Simulation summary

compound & space group & method & ε_1 at 633 nm & ε_2 at 633 nm \\
\hline
Hf₃Pd₁₂Au & P4/mmm & DFT-r2SCAN & 24 & 28 \\